First-principles data

## the reaction CH3CH2I* → C2H5* + I* on Mo(110) precovered with 3.6 PF3 per nm², 1.12 nm² cell
harmonic transition-state theory on r2SCAN+rVV10//rev-vdW-DF2 results
remark: the same calculation in rev-vdW-DF2 missed its lab check on clean surfaces' barriers; further bonds break past the saddle
log10 k_fwd (s⁻¹) at 200 °C: 12.1
log10 k_fwd (s⁻¹) at 300 °C: 12.2
log10 k_fwd (s⁻¹) at 400 °C: 12.2
log10(k_rev/s⁻¹) at 300 °C, per site at unit coverages: -6.6

## surface reaction CHCHO_ads → CHCO_ads + H_ads on single-crystal Ir(100)
harmonic transition-state theory on optB88-vdW//rev-vdW-DF2 results
remark: the same calculation in rev-vdW-DF2 missed its lab check on barriers; the saddle has no imaginary mode on a rigid slab; the saddle is mainly another motion than the bond's breaking
log10 k_fwd (s⁻¹) at 200 °C: 7.0
log10 k_fwd (s⁻¹) at 300 °C: 8.1
log10 k_fwd (s⁻¹) at 400 °C: 8.8
log10(k_rev/s⁻¹) at 300 °C, per site at unit coverages: 4.5

## reaction Ru(dmpd)2* + O* → Ru(CH3C(CH)CHC(CH2)CH3)(dmpd)* + OH* on Ru(0001) precovered with 7.5 O per nm², 1.59 nm² cell, dmpd: 2,4-dimethylpentadienyl
harmonic transition-state theory on optB88-vdW//rev-vdW-DF2 results
remark: the same calculation in rev-vdW-DF2 missed its lab check on clean surfaces' barriers; may be too fast, as any rise to the separated fragments isn't counted
log10 of the forward reaction rate per site in s⁻¹ at unit coverages and 200 °C: 1.2
log10 of the forward reaction rate per site in s⁻¹ at unit coverages and 300 °C: 3.3
log10 of the forward reaction rate per site in s⁻¹ at unit coverages and 400 °C: 4.8

## reaction Al(N(CH3)2)3I* → Al(N(CH3)2)3* + I* on Al/Cu-terminated θ-CuAl2(101)
harmonic transition-state theory on r2SCAN+rVV10//rev-vdW-DF2 results
remark: the same calculation in rev-vdW-DF2 missed its lab check on barriers
log10 k_fwd (s⁻¹) at 200 °C: 6.7
log10 k_fwd (s⁻¹) at 300 °C: 7.8
log10 k_fwd (s⁻¹) at 400 °C: 8.7
log10(k_rev/s⁻¹) at 300 °C, per site at unit coverages: 1.6

## the reaction Al(CH3)3Cl* → Al(CH3)3* + Cl* on Rh(100)
harmonic transition-state theory on r2SCAN+rVV10//rev-vdW-DF2 results
remark: the same calculation in rev-vdW-DF2 missed its lab check on barriers; further bonds break past the saddle
log10 k_fwd (s⁻¹) at 200 °C: 10.5
log10 k_fwd (s⁻¹) at 300 °C: 11.0
log10 k_fwd (s⁻¹) at 400 °C: 11.3
log10(k_rev/s⁻¹) at 300 °C, per site at unit coverages: -2.8

## loss of one H atom from adsorbed CH3CHCH3 to the surface, forming CH3CCH3* and H*, on Al-terminated NiAl(100)
harmonic transition-state theory on rev-vdW-DF2 results
remark: this method missed its lab check on barriers
log10 k_fwd (s⁻¹) at 200 °C: 2.1
log10 k_fwd (s⁻¹) at 300 °C: 4.0
log10 k_fwd (s⁻¹) at 400 °C: 5.4
log10(k_rev/s⁻¹) at 300 °C, per site at unit coverages: 3.4

## dissociation of adsorbed Al(CH3)2Cl into adsorbed Al(CH3)Cl and CH3 on the Al-terminated (110) surface of D0₂₃ ZrAl3
harmonic transition-state theory on r2SCAN+rVV10//rev-vdW-DF2 results
remark: the same calculation in rev-vdW-DF2 missed its lab check on barriers; no saddle, as the path falls straight to the products
log10 k_fwd (s⁻¹) at 200 °C: 13.0
log10 k_fwd (s⁻¹) at 300 °C: 13.1
log10 k_fwd (s⁻¹) at 400 °C: 13.0
log10(k_rev/s⁻¹) at 300 °C, per site at unit coverages: 12.3
reactive sticking coefficient at 300 °C (log10): 0.0

## reaction Ru(Me-amd)2(CO)2* → Ru(Me-amd)(CO)2* + Me-amd* on Al-terminated RuAl(100) precovered with 22.3 Ru per nm², 1.61 nm² cell, Me-amd: N,N'-dimethylacetamidinate
harmonic transition-state theory on rev-vdW-DF2 results
remark: this method missed its lab check on clean surfaces' barriers; an adsorbed state may be short-lived; the surface itself rearranges; the layer rearranges into a higher form than its reference, and a lower one may exist; the search may have missed a lower arrangement of the layer; no saddle, as the path falls straight to the products; may be too fast, as any rise to the separated fragments isn't counted
log10 k_fwd (s⁻¹) at 200 °C: 12.9
log10 k_fwd (s⁻¹) at 300 °C: 13.0
log10 k_fwd (s⁻¹) at 400 °C: 13.1